compound, symmetry, case, functional, remark, result
NiAs-type AuSn, -, "Ti_Sn, 1 of 16 replaced", PBEsol, doubtful, substitution energy 0.90 eV
Ta5Mo2, "R-3m, no. 166", "(0001) surface plane, 13.0 Å thick film", PBEsol, -, specific surface energy 3.51 J/m²
NaCuZr2F11, "P-1, no. 2", "Vac_F^× (site 5 of 6), supercell size: 30 atoms", PBEsol+DMFT, -, largest long-lived d-shell local moment in the paramagnetic state 0.977 μB; max. instantaneous d moment 0.995 μB
Li2NiO6I, "R3, no. 146", "Vac_Ni^×, supercell size: 40 atoms", r2SCAN, -, average outward displacement of the defect's nearest neighbors 0.034 angstrom; maximum host-atom displacement Δr_max 0.374 angstrom
ScHfIr2, "P4/mmm, no. 123", "Fe_Ir, 1 of 16 replaced", HSE06, -, DOS near E_F (about ±0.4 eV) 0.259 states/eV per atom
K3BiO4, "P-1, no. 2", "Vac_O^× (site 1 of 4), supercell size: 32 atoms", PBEsol, doubtful, computed width of the largest electronic gap close to E_F 0.930 eV
MgTl2Cl4, "C2/m, no. 12", "(010) surface plane, 9.5 Å thick film", MS0, -, ionization energy 6.78 eV
Li2TlMnBr6, "P-1, no. 2", "Li_i^×, supercell size: 30 atoms", B1WC, -, computed width of the largest electronic gap close to E_F 1.750 eV; total magnetization of the cell 13 μB; largest atomic spin magnetic moment 4.485 μB